Nb2WRuO8(010) slab in No. 65, thickness t = 3.4 Å; DFT-HSE06 (remark: doubtful); theoretical smallest direct gap 1.010 eV
Mg2Zn5Te7 in No. 44, neutral missing Te atom (site 2 of 4), 28-atom supercell; DFT-HSE06; theoretical widest gap near the Fermi level 2.163 eV; theoretical gap between filled and empty levels 2.163 eV